Computed values

RPBE//rev-vdW-DF2 predicts that MoH(CO)(ads) on Mo(110) (remark: the same calculation in rev-vdW-DF2 missed its lab check) has a formation energy referenced to solid Mo and gas-phase CH4, H2O and H2 of 1.38 eV. r²SCAN+rVV10//rev-vdW-DF2 gives CHCNC(ads) on Ru(10-15) (remark: the same calculation in rev-vdW-DF2 missed its lab check) a ΔEf (vs. CH4(g), NH3(g), H2(g)) of 4.22 eV.